Calculated properties

r2SCAN gives δ′-Ti2N a shear modulus of 115 GPa and a Young's modulus of 287 GPa.

r2SCAN+rVV10 gives YIn2Se4 (R-3m) a shear modulus of 6 GPa and a Young's modulus of 16 GPa.

r2SCAN+rVV10 predicts that Se1 Te1 (No. 1) has a shear modulus of 14 GPa and a Young's modulus of 35 GPa.

r2SCAN+U predicts that Sr12Co6Si11O39(CO3) (P1) has a shear modulus of 40 GPa and a Young's modulus of 105 GPa.

r2SCAN predicts that Ir3 Lu2 Os1 (No. 194) has a shear modulus of 91 GPa and a Young's modulus of 242 GPa.

r2SCAN predicts that Al1 Co1 Ga1 (No. 47) has a shear modulus of 78 GPa and a Young's modulus of 196 GPa.

r2SCAN+U gives B16 Be1 Ni7 O48 Sn8 (No. 148) a shear modulus of 89 GPa and a Young's modulus of 229 GPa.

r2SCAN+rVV10 gives Al1 Ba1 Ga1 Se4 (No. 125) a shear modulus of 19 GPa and a Young's modulus of 47 GPa.

r2SCAN gives Ba1 Bi1 Hf7 O16 (No. 1) a shear modulus of 81 GPa and a Young's modulus of 212 GPa.

r2SCAN gives L21 Co2MnAl a shear modulus of 118 GPa and a Young's modulus of 296 GPa.

r2SCAN gives As1 Cu5 Pt6 (No. 12) a shear modulus of 57 GPa and a Young's modulus of 155 GPa.

r2SCAN+rVV10 predicts that La5 P1 S4 (No. 139) has a shear modulus of 45 GPa and a Young's modulus of 116 GPa.